First-principles data

| Crystal | Space group | Case | Theory | Remark | Formation energy [eV] |
|---|---|---|---|---|---|
| ordered In0.2Ga0.4Al0.4Sb | Cm | neutral vacancy on the Sb sublattice (next to 1 Al and 3 In), 30-atom supercell, referenced to the pure elements | PET-OMat-S (machine-learned potential) | - | 1.8 |
| Rh | Fm-3m | neutral O interstitial, 27-atom supercell, referenced to the pure elements | LDA | doubtful: it includes the strain energy of another functional's geometry | 0.0 |
| ordered Ga0.5Al1.5O3 | R3 | neutral vacancy on the Ga sublattice, 40-atom supercell, referenced to the pure elements | PBE | - | 8.4 |
| ordered Mg0.2Cd0.6Hg0.2Te | Imm2 | neutral vacancy on the Te sublattice (site 3 of 5), 30-atom supercell, referenced to the pure elements | PBE+D4 | doubtful: it includes the strain energy of another functional's geometry | 3.0 |
| GeBiSbTe4 | - | neutral vacancy on the Te sublattice (next to 3 Bi) in a sheet, 28-atom supercell, referenced to the pure elements | PBEsol | doubtful: it includes the strain energy of another functional's geometry | 1.4 |
| Al3BN4 | Cmc21 | neutral B vacancy, 32-atom cell, from the pure elements | PET-OMat-S+D3(BJ) (machine-learned potential) | - | 8.0 |
| HfSSe | P3m1 | neutral Se on the S site, 27-atom supercell, referenced to the pure elements | SevenNet-0+D3(BJ) (machine-learned potential) | - | 0.5 |
| AgYMg | P31m | neutral vacancy on the Mg sublattice, 27-atom supercell, referenced to the pure elements | r²SCAN | - | 1.5 |
| Sn2Ag3Au3 | P-6m2 | neutral Ag on the Sn site (site 2 of 2), 24-atom supercell, referenced to the pure elements | PBEsol | doubtful | 0.1 |
| Mg2SrAs2 | P-3m1 | neutral vacancy on the As sublattice, biaxial ε∥ = -3%, (0001) plane in the ordered lattice's basis, cell size 30 atoms, μi at pure-element values | PBE | - | 3.5 |
| trigonal Se | P3121 | neutral Se vacancy, 27-atom supercell, referenced to the pure elements | PBE | - | 1.1 |
| InTaScC | P63mc | neutral Sc on the Ta site, in-plane strain: +0.8% biaxial, plane: (0001), cell size: 32 atoms, μi = μi(pure element) | PET-MAD-S 1.6 (machine-learned potential) | - | -0.3 |